Q: What does r2SCAN on r2SCAN+rVV10 geometries give for a Cl atom (in Cl3OW; bonded to W, and to Ir of the surface; Cl-W 2.37 Å, Cl-surface Ir 2.45 Å) of reacted WOCl4 (split into Cl3OW (on Ir) and Cl (on Ir)) on clean Ir(111) (adsorbed at an areal density of 0.98/nm²) (remark: other products may be lower)?
A: The ground-state Bader charge of Cl is -0.44 e, the QTAIM charge of Cl in the presence of the core hole, including the hole's charge is 0.00 e and the number of electrons gained by the adsorbate on core-hole formation from Bader analysis, which overestimates the charge transfer is 0.72.

Task: estimate the r2SCAN on r2SCAN+rVV10 geometries result for a Cl atom (bonded to Ga; one of 3 alike) of intact adsorbed GaCl3 on amorphous SiO2 surface at a coverage of 4.1 OH per nm² (adsorbed at an areal density of 0.69/nm²) (remark: one small patch, and a learned potential made the glass; the surface is metastable, as it has a lower form).
Answer: ground-state Bader charge of Cl -0.57 e, QTAIM charge of Cl in the presence of the core hole, including the hole's charge 0.14 e, number of electrons gained by the adsorbate on core-hole formation from Bader analysis, which overestimates the charge transfer 0.08 and peak-to-peak variation of the initial-state chlorine 2p3/2 shift among like atoms 0.43 eV

Task: estimate the r2SCAN on r2SCAN+rVV10 geometries result for a Cl atom (no bond to the surface; accepting 4 H bonds from O) of reacted SiMe2Cl2 (split into C2H6ClSi (on O) and Cl (with no bond to the surface)) on amorphous Al2O3 surface at a coverage of 7.2 OH per nm² (adsorbed at an areal density of 0.90/nm²) (remark: one small patch, and a learned potential made the glass; the surface is metastable, as it has a lower form; other products may be lower).
Answer: ground-state Bader charge of Cl -0.75 e, QTAIM charge of Cl in the presence of the core hole, including the hole's charge 0.03 e and number of electrons gained by the adsorbate on core-hole formation from Bader analysis, which overestimates the charge transfer 0.18

Task: estimate the r2SCAN result for Cl trapped at a vacancy of Ru in Ru2Al3 (I4/mmm) (Cl next to 4 Ru and 5 Al, one Al atom moved from its own site to a site of Ru).
Answer: net Bader charge of chlorine -0.70 e and Cl Bader volume 14.6 Å3